Calculated properties

CsCaSbCl6 [P312]; LDA (remark: doubtful: it relaxed to a cell whose proportions differ from the given one's by over 8%; without LO-TO splitting); highest-frequency Γ mode without LO–TO splitting 278 cm-1